| Crystal | Symmetry | System | Functional | Remark | Result |
|---|---|---|---|---|---|
| CsCl-type InY | - | - | PBEsol + Boltzmann transport with electron-phonon scattering | the same calculation in r2SCAN missed its lab check | phonon-limited resistivity at 295 K 27.8 μΩ cm; electron mean free path at 295 K, as ρλ over the phonon-limited resistivity 8.40 nm |
| low-density non-crystalline InGaZnO4 (mass density 4.75 g/cm³) | - | O atom (bonded to 2 Ga and 1 Zn; 2.72 Å from the defect) at interstitial H (charge -1; as H on metal; nearest metals Ga at 1.6 Å, Ga at 3.3 Å, Zn at 3.5 Å, Zn at 3.5 Å and Ga at 3.6 Å) | r²SCAN | not checked against measurements; a learned potential made the glass; usually not the lowest form at this charge; includes a lasting rearrangement of the glass; without the cell's charged background, about 0.2 eV higher per unit of positive charge; with the core hole its sign may differ | initial-state O 1s binding-energy shift (relative to its element's mean in the defect-free film) 0.22 eV; initial-state O 1s binding-energy shift (relative to the same atom without the defect) -0.09 eV |
| gas-phase reaction SiH3(OMe) → SiH2 + MeOH | - | - | r2SCAN-D4//PBE0-D3(BJ) | not checked against measurements | reaction enthalpy at 298 K 331.2 kJ/mol |
| Au single atom + V_S(top) in free-standing 1H-MoS2 monolayer | - | - | rev-vdW-DF2 on r2SCAN+rVV10 geometries | not checked against measurements | barrier to pass through the sheet from where it lands (from above) 5.91 eV; barrier to pass through the sheet from where it lands (from below) 3.91 eV |
| CHC(O)O adsorbed on Rh(111) | - | - | RPBE//rev-vdW-DF2 | the same calculation in rev-vdW-DF2 missed its lab check | formation energy (against CH4(g), H2O(g) and H2(g)) 4.16 eV |
| an isolated pair of neutral Mo and Ru atoms | - | lowest electronic state found, relative to the separate atoms | scalar-relativistic ωB97M-V | not checked against measurements | interaction energy (0.3 Å apart) 10914.9 eV; interaction energy (0.35 Å apart) 7466.9 eV; interaction energy (0.4 Å apart) 5236.2 eV; interaction energy (0.45 Å apart) 3678.1 eV; interaction energy (0.5 Å apart) 2666.6 eV; interaction energy (0.6 Å apart) 1512.0 eV |
| polar o-phase of HfO2 (Pca2₁) | - | (111) film, -1% biaxial strain, single domain, axis 1 = long axis, axis 3 ∥ P (fluorite reference) | LDA | not checked against measurements | elastic constant C11 457 GPa; elastic constant C22 428 GPa; elastic constant C33 405 GPa; elastic constant C23 147 GPa; elastic constant C13 148 GPa; elastic constant C12 190 GPa |
| the reaction Ni(CH3N(CH3)CH2C(CH3)O)(dmap)* → Ni(dmap)* + CH3N(CH3)CH2C(CH3)O* on Si-terminated NiSi2(111) | - | dmap: 1-dimethylamino-2-propoxide | rev-vdW-DF2 | this method missed its lab check | activation barrier from the adsorbed reactant 0.37 eV |
| free-standing ZrO2 slab (parent phase: polar orthorhombic Pca21, orientation: (111), cation layers: 8) | - | Ps along c, 1 × (F⁻ adsorbed on the + face, F replacing O on the − face) per cell of area 46 Å² | r2SCAN+rVV10 | not checked against measurements | mean bond length of F bound to 2 cations (at the polarization's positive face) 2.27 Å; mean Bader charge of F bound to 2 cations (at the polarization's positive face) -0.77 e; mean bond length of O bound to 2 cations (at the polarization's positive face) 2.01 Å; mean Bader charge of O bound to 2 cations (at the polarization's positive face) -1.25 e; mean bond length of O bound to 3 cations (at the polarization's positive face) 2.18 Å; mean Bader charge of O bound to 3 cations (at the polarization's positive face) -1.33 e |
| D022 Ga3Hf | I4/mmm | r²SCAN geometry | LAK + Boltzmann transport with a constant mean free path | not checked against measurements | transverse orbital magnetoresistance Δρ/ρ (averaged over three axes, with field times mean free path at 100 T nm) 0.61 %; transverse orbital magnetoresistance Δρ/ρ (averaged over three axes, with field times mean free path at 1000 T nm) 25 %; longitudinal orbital magnetoresistance Δρ/ρ (averaged over three axes, with field times mean free path at 100 T nm) 0.29 %; longitudinal orbital magnetoresistance Δρ/ρ (averaged over three axes, with field times mean free path at 1000 T nm) 9.8 % |
| interstitial Se inside the layer in free-standing monolayer WSe2 (2H) under 4% biaxial tension | - | - | r2SCAN+rVV10 | the same atoms are lower as another defect; such values missed their lab check | transition level above valence band (+1/0) 0.38 eV; transition level below conduction band (+1/0) 0.73 eV; transition level relative to the vacuum level (+1/0) -5.02 eV; transition level above valence band (0/-1) 1.24 eV; transition level below conduction band (0/-1) -0.12 eV; transition level relative to the vacuum level (0/-1) -4.16 eV |
| Si2N2O/Si(001) interface | - | N atom (bonded to 1 H at 1.01 Å and 2 Si at 1.73 to 1.74 Å; 0.9 Å into the amorphous Si2N2O from the interface) in a stack | r2SCAN ΔSCF on HSE06 geometries | atoms' shifts narrowly missed their lab check; one small model of the interface | core-level N 1s binding-energy shift (relative to the mean line inside the amorphous Si2N2O) -0.33 eV |